| Crystal | Symmetry | Theory | Logarithmic volume derivative of the magnetic moment | K [GPa] |
|---|---|---|---|---|
| V$_{6}$PtGa$_{5}$ | No. 71 | r2SCAN | 2.04 | 135 |
| VFeCoGe | No. 216 | r2SCAN | 3.38 | 215 |